Simulation summary

| formula | space group | case | functional | calculated electronic band gap [eV] |
|---|---|---|---|---|
| ScZrZn2 | Fm-3m | (110) slab, 7.0 Å thick layer | r2SCAN | 0.00 |